Computed values

According to ωB97M-V with measured sublimation enthalpies, the reaction 1/3 [MoF5]3(g) + 5 HCOOH(g) → Mo(s) + 5 CO2(g) + 5/2 H2(g) + 5 HF(g) (remark: this method missed its lab check) has a reaction enthalpy at 298 K of -0.15 eV.
According to CCSD(T) with measured sublimation enthalpies, the reaction Ru(EtCp)(dmpd)(g) + 4 CH3CH(CH3)OH(g) → Ru(s) + 4 CH3C(CH3)O(g) + 7 C2H4(g) (dmpd: 2,4-dimethylpentadienyl) has a reaction enthalpy at 298 K of 4.92 eV.
According to ωB97M(2) with measured sublimation enthalpies, the reaction Rh(acac)(CO)2(g) + 19/4 O2(g) → Rh(s) + 3 CO2(g) + 4 CO(g) + 7/2 H2O(g) (acac: acetylacetonate) (remark: the same calculation in ωB97M-V missed its lab check) has a reaction enthalpy at 298 K of -18.27 eV.
According to ωB97M-V with measured sublimation enthalpies, the reaction Ir(C2H4)2Cp(g) + 49/2 H2O2(g) → Ir(s) + 9 CO2(g) + 31 H2O(g) (remark: this method missed its lab check) has a reaction enthalpy at 298 K of -81.18 eV.
According to ωB97M-V with measured sublimation enthalpies and rev-vdW-DF2's formation energy of the solid, the reaction 1/2 Co2(CO)8(g) + 4 SiH2I2(g) → CoSi2(s) + 2 SiI4(g) + 4 CO(g) + 4 H2(g) (remark: this method missed its lab check) has a reaction enthalpy at 298 K of -1.25 eV.